Formula  Space group  Case  Theory  Remark  Result
9R perovskite BaSiO₃  -  uniaxial strain ∥ [1-100]: -4.5%, transverse dimensions constant  PBEsol  without LO-TO splitting  top zone-centre optical mode 828 1/cm
Ga₂Al₂PAs₃  Fmm2, No. 42  (001) biaxial strain, ε = +0.75%  OFR2  -  E_strain 0.977 meV/atom; average of the two in-plane principal stresses (tension taken as positive) 0.898 GPa
B11 TiAg  P4/nmm  -  PBEsol+DMFT  -  largest paramagnetic-state d-shell local moment at long times 0.100 Bohr magnetons; max. d-shell μ_inst 1.673 Bohr magnetons; ratio of the quasiparticle effective mass to the band mass 1.130
Sc2SbBi  P63/mmc  -  optB86b-vdW  -  mean atomic volume 26.1 Å³/atom